DFT results

Formula  Space group  Case  Method  Remark  Surface energy σ [J/m2]
GaNi2Ge2(100) surface  Pmmn  8.0 Å thin film  SevenNet-0 (machine-learned potential)  -  0.53
InAu4Sc2Mg(11-20) surface  R-3m  11.7 Å thin film  HSE06  doubtful: it includes the strain energy of another functional's geometry  1.07
Cu5Mo(110) surface  P4/mmm  9.0 Å thin film  r2SCAN  -  2.03
Bi2SnBa2(001) surface  Immm  10.2 Å thin film  r2SCAN+D3(BJ)  doubtful: it includes the strain energy of another functional's geometry  0.81
CuPdSr2As2(11-20) surface  P-6m2  4.2 Å thin film  r2SCAN  -  0.96
NiTaTi2(110) surface  P4/mmm  8.4 Å thin film  SOGGA  -  2.37
SnZrHf(10-10) surface  P-62m  20.0 Å thin film  r2SCAN+SOC  doubtful: it includes the strain energy of another functional's geometry  1.91
AlPt2CaSi(100) surface  P4/nmm  4.1 Å thin film  HSE12  doubtful: it includes the strain energy of another functional's geometry  1.17
Al2IrCr(110) surface  Fm-3m  4.2 Å thin film  r2SCAN  -  1.86
LaTaGe  P4/nmm  (100) surface, 8.1 Å film  MACE-MPA-0 (machine-learned potential)  -  1.32
NiFe3(010) surface  Immm  9.8 Å thin film  mBEEF  doubtful: it includes the strain energy of another functional's geometry  2.13
AlZn2Cu(100) surface  Pmmn  8.6 Å thin film  r2SCAN+rVV10  -  0.81
Ag6Pd2Mg(001) surface  C2/m  12.0 Å thin film  r2SCAN  -  1.15
AlYN2(010) surface  Pna21  3.5 Å thin film  PET-OMat-S (machine-learned potential)  -  1.21
NiPdLaGe2(100) surface  P4/nmm  8.4 Å thin film  optB86b-vdW  doubtful: it includes the strain energy of another functional's geometry  1.39
CuHfSc2(110) surface  P4/mmm  6.7 Å thin film  HSE06  doubtful: it includes the strain energy of another functional's geometry  1.42